At the r²SCAN level, Ga5Al3P4As4 (Cm) shows an atomic volume of 22 Å^3/atom.
According to PBEsol+D3(BJ), CuLiAg<sub>2</sub>Lu<sub>4</sub>S<sub>8</sub> (#8) (-2.25% (001) biaxial strain) has a direction-averaged hole mass m<sub>h</sub> (harmonic mean) of 0.435 m_0.
At the GGA-PBE level, Hf3Ru2CoAs3 (Amm2) shows an enthalpy of formation of -0.8 eV/atom.
According to BLYP, half-Heusler BiFeNb (#216) has a direction-averaged hole mass m<sub>h</sub> (harmonic mean) of 1.042 m_0, a VRH shear modulus G of 42.43 GPa, an isotropic Young's modulus in the Voigt–Reuss–Hill (VRH) scheme of 114.4 GPa, a C11 of 232.6 GPa and a C12 of 72.50 GPa.
At the GGA-PBEsol level, ordered CoGe<sub>0.25</sub>Si<sub>0.75</sub> (#146) (-2% (10-10) biaxial strain) shows a c-axis length of 7.558 angstrom, a density ρ of 7.663 g/cm³, an avg. NN distance r<sub>NN</sub> of 2.288 angstrom, a min. Ge–1NN distance of 2.310 angstrom, a longest center-to-vertex distance in the Ge coordination polyhedron of 2.776 angstrom and a strain perpendicular to the (10-10) plane of 1.678 %.
According to GGA-PBEsol, Fe2CoNi2 (I4mm) (-2.4% uniaxial strain along [001]) has a net magnetization of 1.5 Bohr magnetons per atom.
According to GGA-PBEsol, Ni<sub>2</sub>PdFe<sub>2</sub>Mn (#8) has an electronic DOS in a window of about ±0.2 eV centered on the Fermi energy of 0.809 states/eV per atom, a near-E<sub>F</sub> spin polarization of -15.89 % and a max. atomic spin moment m<sub>s</sub> of 3.277 μ_B.
At the GGA-PBEsol level, In2GaAlAs4 (Pmm2) shows an atomic volume of 25 Å^3/atom.
According to revPBE, WMoAgAl5 (#123) (under biaxial strain of +3.6% in the (100) plane) has an electronic DOS in a window of about ±0.2 eV centered on the Fermi energy of 0.238 states/eV per atom.
According to GGA-PBE, Mo6PtAl (Pm-3) (-3% uniaxial strain along [110]) has an electronic DOS in a window of about ±0.2 eV centered on the Fermi energy of 0.543 states/eV per atom.
At the GGA-PBE level, Cs2BaZrS4 (P-3m1) shows an electronic DOS in a window of about ±0.2 eV centered on the Fermi energy of 1.013 states/eV per atom.
According to GGA-PBE, PbCs<sub>2</sub>GeI<sub>6</sub> (#123) (under 1.5 GPa) has an atomic volume of 45 Å^3/atom.